{"formula": "4H-SiC", "sg": "P63mc", "case": "interstitial W, 4H polytype, neutral, averaged over directions", "xc": "r²SCAN + T-matrix and Boltzmann transport", "remark": "this method missed its lab check", "phononic thermal conductivity at 300 K with 1 × 10¹⁷ defects per cubic centimeter [W/m·K]": 422, "phonon thermal conductivity at 300 K and a defect density of 1 × 10¹⁸ cm⁻³ [W/m·K]": 378, "κ_lat(300 K) at a defect concentration of 1×10¹⁹ cm⁻³ [W/m·K]": 252, "κL at 300 K with 1 × 10²⁰ defects/cm³ [W/m·K]": 100}